{"compound": "surface reaction Al(CH3)F_ads → Al(CH3)_ads + F_ads on single-crystal Pt(111)", "method": "harmonic transition-state theory on rev-vdW-DF2", "remark": "this method missed its lab check on barriers", "common logarithm of the rate constant of the back reaction in s⁻¹ per site, at 300 °C and unit coverages": 11.6}